Simulation summary

## Zn2HfSiO6 in R3
LDA results
hole mass (harmonic mean over directions): 2.916 m_e